O on a monolayer Pt skin over an Ir interlayer on Pt(111) | the mean of r2SCAN and BEEF-vdW | adsorption energy of atomic oxygen at 1/4 monolayer coverage: -0.96 eV | ΔE_ads(O, 1/4 → 1/2 ML): -0.537 eV | adsorption energy of oxygen on increasing the coverage from 1/2 to 1 ML: 0.365 eV | work function at 1/4 ML relative to the clean surface: 0.35 eV | out-of-plane O vibration frequency at 1/4 monolayer: 428 cm^-1 | ΔE for exchanging the top two layers in the presence of oxygen: -0.19 eV atom⁻¹